DFT results

Compound	Space group	Theory	Result	experiment
CoAuO$_2$ (cobalt gold oxide)	R$\bar{3}$m	r2SCAN+U	theoretical density 10.88 g/cm³; ΔE vs. competing phases -37 meV per atom	-
Ta$_5$W$_4$B$_2$ (tantalum tungsten boride)	Cmmm	r²SCAN	theoretical density 17.00 g/cm³; ΔE vs. competing phases 18 meV per atom; atomization energy per atom 8.02 eV per atom; DOS at E$_F$ 0.36 per eV per atom	-
Ac$_8$Sn$_4$O$_3$ (actinium tin oxide)	Pmm2	r2SCAN+rVV10	theoretical density 8.28 g/cm³; atomization energy per atom 5.29 eV per atom; DOS at E$_F$ 0.301 per eV per atom	-
LaBi$_3$Ge$_3$Se$_3$S$_9$	Cc	r²SCAN	theoretical density 5.23 g/cm³; ΔE vs. competing phases 35 meV per atom; atomization energy per atom 3.65 eV per atom	-
TlBiTe2	R-3m	r2SCAN+rVV10	theoretical density 8.00 g/cm³; atomization energy per atom 2.82 eV per atom	density = 8.06 g/cm³ (rhombohedral, experimental density)
HgGa$_2$Te$_2$ (mercury gallium telluride)	P$\bar{3}$m1	r2SCAN+rVV10	theoretical density 6.27 g/cm³; ΔE vs. competing phases 99 meV per atom; atomization energy per atom 2.60 eV per atom	-
iron germanium sulfide	I$\bar{4}$2m	r²SCAN	theoretical density 3.56 g/cm³; ΔE vs. competing phases 18 meV per atom; atomization energy per atom 4.05 eV per atom	-
Hf$_3$ON$_3$Cl	R$\bar{3}$m	r²SCAN	theoretical density 9.36 g/cm³; ΔE vs. competing phases 106 meV per atom; atomization energy per atom 6.94 eV per atom	-
AlIr5V6O24	Imm2	r2SCAN+U	theoretical density 6.41 g/cm³; ΔE vs. competing phases 63 meV per atom	-
Nb8W6O7	P4/mmm	r²SCAN	theoretical density 11.36 g/cm³; ΔE vs. competing phases 75 meV per atom; atomization energy per atom 7.09 eV per atom; DOS at E$_F$ 0.28 per eV per atom	-
Zr6N5	R-3m	r²SCAN	theoretical density 7.06 g/cm³; ΔE vs. competing phases 13 meV per atom; atomization energy per atom 7.06 eV per atom; DOS at E$_F$ 0.47 per eV per atom	-
Ba$_8$CuZnGa$_2$N$_8$	P$\bar{1}$	optB86b-vdW	theoretical density 5.59 g/cm³; DOS at E$_F$ 0.225 per eV per atom	-